Calculated properties

| Crystal | Symmetry | Case | Theory | Remark | Result |
|---|---|---|---|---|---|
| Nb4W2Mo3 | P-3m1 | (0001)-plane biaxial strain: +1% | GGA-PBEsol | - | density of states within about 0.2 eV of the Fermi level 0.566 states/eV per atom; energy relative to the unstrained cell 2.911 meV/atom; mean in-plane stress, positive in tension 3.181 GPa |
| NpNi2Ge2 | I4/mmm | - | r²SCAN | not the ground state | magnetic moment 0.9 μB per atom |
| Ni2CuAuSe8 | C2/m | fixed Ni2CuAuTe8 cell | PBEsol+DMFT | - | largest lasting moment of a d shell in the paramagnet 0.185 μB; largest instantaneous moment of a d shell 1.105 μB; mass enhancement of the quasiparticles 1.201 |
| Fe2Ir2Co2GaSi | P-4m2 | - | LDA | - | bulk modulus 252 GPa |
| Pb4SiGe3 | R3m | - | r²SCAN | - | density 7.414 g/cm³; mean distance to the nearest neighbour 2.645 Å; lattice constant a 3.989 Å; lattice constant c 52.40 Å; mean distance from the Pb site to its 4 nearest neighbours 3.090 Å |
| Co2RuAl4 | R3m | - | HSE | - | calculated band gap 0.0 eV |
| HfZr2VN4 | Cm | -0.75% uniaxial strain along [100] | HISS | - | magnetic moment 0.0 μB per atom |
| NiCu4In3 | P3m1 | - | MACE-MPA-0 (machine-learned potential) | doubtful: it relaxed to a cell whose proportions differ from the given one's by over 8% | elastic constant C11 61.85 GPa; elastic constant C12 63.36 GPa; elastic constant C13 72.16 GPa; elastic constant C33 103.0 GPa; elastic constant C44 -5.94 GPa |